Co4GeSi3 (Pm) / revPBE / volume per atom: 12 Å³ per atom
MgZnO2 (P3m1, #156), +1% equibiaxial strain in (0001) / rigid-ion Morse (force field) / volume per atom: 12 Å³ per atom